Within hybrid DFT (HSE06), substitutional S on the N site next to a N monovacancy (SN–VN) in c-BN (charge +1, spin 1/2, about Cs symmetry, nucleus: B with 3 N at 1.54 to 1.66 Å and 1 B at 2.00 Å, 2.71 Å from the atom with the most spin) (remark: a lower, rearranged state exists; in a test radical the isotropic part was over 25% off the all-electron value) is found to have a smallest-magnitude ¹¹B A-tensor principal component of 56.1 MHz, a ¹¹B principal hyperfine component A2 (intermediate in magnitude) of 57.6 MHz, a largest-magnitude principal value of A(¹¹B) of 85.2 MHz and a core spin-polarisation contribution to the ¹¹B Fermi contact term of -8.12 MHz.